Calculated properties

GGA-PBEsol run on individual Al atom on the (111) surface of Rh finished: nearest-neighbour distance to Rh at the preferred adsorption site = 2.40 Å, Δz from the clean surface's topmost atom, at the most stable binding site = 1.80 Å, net Bader charge at the lowest-energy adsorption site = 1.24 e, Hirshfeld spin moment (absolute value) of the adsorbed atom at its global-minimum adsorption site = 0.00 μ_B, E_hcp − E_fcc = -0.090 eV
r²SCAN run on Mg atom occupying one Sc site at a Σ11 (113)/[1-10] symmetric tilt grain boundary in Cu3Au-type Al3Sc, substituting for Sc 2.6 Å from the boundary plane, one solute atom per 1.11 nm² (remark: not checked against measurements) finished: solute segregation energy, referenced to a substitutional site in bulk Al3Sc (negative values favour segregation) = 0.00 eV
ωB97M-V on a saddle from the learned potential OrbMol-v2 run on protolytic elimination of CH3OH from Hf(CH3O)4 + HBr to form Hf(CH3O)3Br in the gas phase (remark: not checked against measurements; DFT didn't confirm this saddle) finished: singlet TS electronic energy with respect to the isolated reactants = -25.1 kJ/mol
r2SCAN-D4/SMD//B3LYP-D4 run on Si–H bond cleavage in the silicon cluster model Si(SiH3)3-H by OH⁻ in aqueous solution, 1 further explicit water, etchant at 1 mol/L, associative path (remark: this method missed its lab check; with so few waters the barrier may be far off) finished: Gibbs energy of activation at 25 °C taken as the largest increase from the reactants or any preceding minimum = 47.5 kJ/mol, log10 k (Eyring, per bond, k in s⁻¹, 25 °C, 1 M etchant) = 4.5
HSE run on Si, platinum–antimony complex (Pt_{Si}–Sb_{Si}), charge 0, spin 1/2, about Cs symmetry, nucleus: Si with 1 Pt at 2.30 Å and 3 Si at 2.32 to 2.41 Å, 2.3 Å from the atom with the most spin, mean of 2 alike (remark: rough, as it's sensitive to the k-mesh; the isotropic part lacks core polarization) finished: weakest principal silicon-29 hyperfine coupling = -7.50 MHz, middle principal silicon-29 HFC value by magnitude = -9.11 MHz, ²⁹Si principal hyperfine coupling constant of largest magnitude = -22.3 MHz
r²SCAN run on C in Fd-3m, Fe on C's site, in its lowest form at each charge finished: (0/−) acceptor level above the valence band = 3.60 eV, ∂(ε(0/-1) − E_VBM)/∂P = 5 meV/GPa, d(EC − ET)/dp, 0/-1 level = 0 meV/GPa
rev-vdW-DF2 run on reaction [CH3][N]1[SiH]2[N]([CH3])[C]12[CH3]* → cyclo[C(CH3)(NCH3)N(CH3)SiH]* on Co(0001) (remark: this method missed its lab check; the path may rise further; it probably has a faster way to split; only an estimate, as no saddle converged; further bonds break past the saddle) finished: activation energy from the adsorbed reactant = 1.05 eV, apparent activation barrier, referenced to the gas-phase reactant = -2.37 eV
RPBE//rev-vdW-DF2 run on Ru(acac)2(CO)2* → Ru(acac)2(CO)* + CO* step on ruthenium (0001) bearing 13.2 adsorbed Al atoms per nm², 1.59 nm² cell, acac: acetylacetonate (remark: the barrier may be far too high, as the path may not begin at the reactant's lowest pose; the surface itself rearranges; the search may have missed a lower arrangement of the layer) finished: apparent activation barrier, referenced to the gas-phase reactant = 1.38 eV